Calculated properties

formula; symmetry; system; method; work function φ [eV]
Cs₂La₆Te₉; #193; (0001)-oriented surface; r²SCAN+rVV10; 1.29